First-principles data

- GaAs (gallium monoarsenide), P on the Ga site (P<sub>Ga</sub>), charge +1, spin 1/2, about C3v symmetry, nucleus: As with 4 Ga at 2.45 to 2.47 Å, 4.0 Å from the atom with the most spin, mean of 3 alike: HSE06 hybrid DFT (remark: rough, as it's sensitive to the k-mesh; the isotropic part lacks core polarization; in a test radical the isotropic part was over 25% off the all-electron value) isotropic hyperfine coupling to arsenic-75 13.5 MHz, ⁷⁵As anisotropic HFCC (A∥ − A<sub>iso</sub>)/2 2.51 MHz